First-principles data

## bixbyite yttrium sesquioxide, Cu-on-Y substitution (CuY), charge 0, spin 1, on the Y site with 6 O at a mean 2.28 Å, about S6 symmetry, nucleus: Y with 6 O at 2.24 to 2.33 Å, 3.97 Å from the atom with the most spin, mean of 6 alike
DD-PBE0 on HSE06 geometries results
remark: hardly checked against measurements for such a metal; the isotropic part lacks core polarization
isotropic part of the ⁸⁹Y hyperfine tensor: -1.12 MHz
⁸⁹Y uniaxial hyperfine constant (A∥ − a_iso)/2: -0.38 MHz